Hf2PtCu3 [P4mm] by r²SCAN => Drude plasma energy ħΩ_p 3.51 eV, square root of the mean-square Fermi velocity 4.99 ×10⁵ m/s, interconnect figure of merit ρλ 21.7 ×10⁻¹⁶ Ω m², smallest intraband plasma frequency 2.10 eV, Drude plasma energy (maximum over directions) 4.03 eV, best-axis ρλ 16.2 ×10⁻¹⁶ Ω m²
RbLi2Be2H7 [Pnma, #62] by r2SCAN shifted to the HSE06 gap => refractive index at 589 nm for light polarized along a 1.67, refractive index at 589 nm for light polarized along b 1.68, real part of the refractive index for E ∥ c at 589 nm 1.66
La4RuGe [C2/c, #15] by r²SCAN => 46 component of the elastic stiffness tensor in Voigt notation 1.4 GPa
C12H10Cl2NNaO5 [P-1, #2] by r2SCAN+rVV10 => density of states effective mass for electrons 5.8 m₀, effective DOS Nc (T = 300 K) 3.5e+20 per cm³, spacing of the two lowest CBs 0.18 eV, hole mass 5.1 m₀, mh* (DOS) 4.7 m₀, effective density of states for holes at T = 300 K 2.6e+20 per cm³
CuZn2Ga [P4/mmm] by r²SCAN => ρλ product along the least favorable axis 13.2 ×10⁻¹⁶ Ω m²
NiP2 [Pnnm, #58] by r²SCAN (remark: metallic, and in good metals electrons carry most of the heat) => Wiedemann–Franz estimate of κe at T = 300 K 42 W/(m K), ratio of bulk modulus to shear modulus 1.51, compressional wave velocity 7.69 km s⁻¹, transverse speed of sound 4.56 km s⁻¹, average speed of sound 5.05 km s⁻¹, characteristic Debye temperature Θ 628 K, minimum lattice thermal conductivity κ_min 1.6 W/(m K)
Sn4Bi [P2_1/c, #14] by r2SCAN+rVV10 => occupation n_5s per Sn atom 1.6, Sn 5s-band center vs. EF (occupied states) -6.79 eV, occupation n_5p per Sn atom 2.4, Sn 5p-band center vs. EF (occupied states) -3.26 eV, occupation n_6s per Bi atom 1.8, Bi 6s-band center vs. EF (occupied states) -10.86 eV
Rb4Mn3F10 [I4/mmm] by r2SCAN+U => Néel point 56 K, mean-field ordering temperature 97 K, Curie–Weiss temperature -103 K, magnon bandwidth 11 meV, spin-wave velocity along the fastest direction 4.0 km s⁻¹
ZrTa2Ga2 [P4/mbm] by r²SCAN => average Bader volume of Zr 15.2 Å^3, average Bader volume of Ta 18.5 Å^3, average Bader volume of Ga 17.5 Å^3
Li3Bi2ScS6 [C2/m] by r2SCAN + SOC => valence-band spin splitting 0.00 meV, valence-band spin-splitting strength αv 0.00 eV Å, conduction-electron spin splitting 0.00 meV, CB spin-splitting coefficient α 0.00 eV Å
Sr2MgSi2O7 [P2_1/c, #14] by r²SCAN => energy spacing of the two uppermost valence bands 0.01 eV
HfNb2C3 [P-3m1, #164] by r²SCAN => reflectance trough wavelength 520 nm, reflectance at the dip 31 %
La6Sb2TeSe3 [C2/m, #12] by r2SCAN+rVV10 => computed E_gap with SO coupling 0.00 eV
Ti2(SO4)3 [P-1, #2] by r2SCAN+U => 24 component of the elastic stiffness tensor in Voigt notation 5.2 GPa, 25 component of the elastic stiffness tensor in Voigt notation -6.6 GPa, 26 component of the elastic stiffness tensor in Voigt notation 0.1 GPa, 34 component of the elastic stiffness tensor in Voigt notation -5.0 GPa, 35 component of the elastic stiffness tensor in Voigt notation 4.0 GPa, 36 component of the elastic stiffness tensor in Voigt notation -2.2 GPa
MgNi7Sb2 [I4/mmm, #139] by r²SCAN => average Bader volume of Mg 4.8 Å^3, average Bader volume of Ni 13.6 Å^3, average Bader volume of Sb 20.0 Å^3
Ba2SrIr [Immm, #71] by r2SCAN+rVV10 => V/N 45.2 Å³/atom
Rb2LiPdF6 [I4/mmm, #139] by r²SCAN => maximum local spin magnetic moment μ_spin within a sphere 0.61 μ_B
BaRh2O4 [Pmmn, #59] by HSE => computed direct band gap 3.26 eV, computed E_gap with SO coupling 3.19 eV
C12H32O22Yb2 [P-1, #2] by r2SCAN+rVV10 shifted to the HSE06 gap => zero-frequency electronic refractive index 1.51, optical permittivity ε_opt 2.29, refractive index at a wavelength of 589 nm 1.52, static electronic birefringence 0.032, Δn at 589 nm 0.033, constringence 90
Ac2SI2 [R-3m, #166] by r2SCAN+rVV10 => principal component of the electric field gradient at the actinium site 0.55 ×10²¹ V/m², (Vxx − Vyy)/Vzz at the Ac site 0.03, principal component of the electric field gradient at the sulfur site 0.04 ×10²¹ V/m², principal component of the electric field gradient at the iodine site 3.28 ×10²¹ V/m², (Vxx − Vyy)/Vzz at the I site 0.00, magnitude of e²qQ/h at the I site 54.6 MHz
Ca4NiZn3 [Pmm2, #25] by r²SCAN => bulk modulus K 37 GPa
Ca3C3Te [P-6m2, #187] by r²SCAN => energy spacing of the two uppermost valence bands 0.00 eV
BaTeSe [C2, #5] by r2SCAN+rVV10 => hole effective mass along [100] 0.71 m₀, hole effective mass along [010] 1.8 m₀, effective hole mass along the ab-plane normal 7.8 m₀
ScIr3Ge7 [R-3c, #167] by r²SCAN => absorption cross section per unit volume of a small sphere in water from 400 to 700 nm 7.9 μm²/μm³, absorption cross section per unit volume of a small sphere in water from 700 to 1350 nm 2.4 μm²/μm³